DFT results

Q: What does DD-RSH-CAM give for C₆H₄N₂Se (space group P2₁/c) (at p = 3 GPa)?
A: The computed smallest direct gap is 5.246 eV.

Task: estimate the hybrid DFT (HSE06) result for HgZn₃S₂Se₂ (space group R3m).
Answer: computed smallest direct gap 1.147 eV

Task: estimate the hybrid DFT (HSE06) result for Cd4ZnHgSe5Te (space group Cm) (+1.5% uniaxial strain along [001]).
Answer: computed smallest direct gap 0.922 eV, energy relative to the unstrained cell 0.790 meV/atom and uniaxial stress, positive in tension 0.652 GPa

Q: What does TASK give for 8H-SiC ((11-20)-plane biaxial strain: -2.4%, cell clamped out of plane)?
A: The computed smallest direct gap is 3.595 eV.
In experiments on unstrained SiC (3C, F-43m), the smallest direct gap is 6.0 eV (298 K).